| formula | symmetry | system | functional | result |
|---|---|---|---|---|
| Sn2Si4C3Ge3 | P1 | - | r2SCAN | lattice parameter along the a axis 3.542 Å; length of lattice vector b 5.993 Å; lattice parameter c 9.737 Å |
| BiFr3 | Fm-3m, #225 | point defect Te_{Bi}, 1 out of 8 | r2SCAN | lattice parameter along the a axis 9.648 Å; average of the 8 shortest interatomic distances from the doping site 4.117 Å; lattice volume change on a per-atom basis 1.677 % |